Compound, Case, Method, Remark, Bond length F-B [Å], Height above the adsorbate-free surface's top heavy atom [Å]
non-crystalline HfO2 carrying 6.7 fluorine atoms per nm² of surface, "F atom (bonded to B) of intact adsorbed BF3, coverage 0.84 per nm²", r²SCAN+rVV10, "one small patch, and a learned potential made the glass; the surface is metastable, as it has a lower form", 1.33, -0.3